DFT results

We ran PBE0@PBE on the ZnCd2MgTe4(010) surface [Cm, no. 8] (6.9 Å film) and found that its IP is 6.23 eV. When the SnSi3(11-20) surface [R3m, no. 160] (10.2 Å film, hydrogen-capped) is calculated with HSE06, the IP is 4.98 eV. We ran PBE on the (111) surface of diamond-cubic Ge [Fd-3m] (16.4 Å film, hydrogen-capped) and found that its IP is 4.29 eV. When the (001) surface of AlH3 [Pnnm] (8.6 Å film) is calculated with PBE, the IP is 5.73 eV.